DFT results

monoclinic yttrium(III) oxide (C2/m, #12) by DFT-r2SCAN -> distance to the next valence band 0.00 eV
Bi2 Ca2 O2 Se3 (C2/m, #12) by DFT-r2SCAN -> distance to the next valence band 1.31 eV
Li1 Pb4 Rb3 (Cmcm, #63) by DFT-r2SCAN -> distance to the next valence band 0.20 eV
Ba1 Ca1 Te3 Zn1 (Cmcm, #63) by r2SCAN+rVV10 -> distance to the next valence band 0.00 eV
Ba2SrMoO6 (P21/c) by DFT-r2SCAN -> distance to the next valence band 0.00 eV
RbHg(OCN)3 (Pnma) by DFT-r2SCAN -> distance to the next valence band 0.00 eV
In1 Na1 Te1 (Cmcm, #63) by r2SCAN+rVV10 -> distance to the next valence band 1.43 eV
Cu1 Nd1 O1 Te1 (P4/nmm, #129) by DFT-r2SCAN -> distance to the next valence band 0.00 eV